Formula	Case	Functional	Remark	Hubbard U of the defect level, U_eff, with q = -1 as the middle charge state [eV]
C-for-Si substitution in the near-interface region of SiO₂ on polar-oriented 4H-SiC	5.2 Å deep in a-SiO₂ on C-face 4H-SiC (0001̄), interface 2, 4 O neighbours	HSE06 hybrid DFT	one site in one model; not converged with the cell's size; this method missed its lab check	-2.85